| Compound | Symmetry | Functional | Result |
|---|---|---|---|
| Co2NiPt | Pmma | r2SCAN + SOC | magnetic anisotropy constant 1.92 MJ/m³; magnetic anisotropy energy 0.19 meV per magnetic atom; magnetic anisotropy field 4.0 T; magnetic hardness parameter 1.28; bound on the energy product 290 kJ/m³ |
| Zr3Fe2Pd | P4/mmm | r2SCAN + SOC | magnetic anisotropy constant -0.24 MJ/m³; magnetic anisotropy energy -0.077 meV per magnetic atom |
| AcMnAsO6 | P312 | r2SCAN + SOC | magnetic anisotropy constant 0.026 MJ/m³; magnetic anisotropy energy 0.019 meV per magnetic atom |
| Mn2Co2NiPtAl2 | P-4m2 | r2SCAN + SOC | magnetic anisotropy constant -0.50 MJ/m³; magnetic anisotropy energy -0.063 meV per magnetic atom |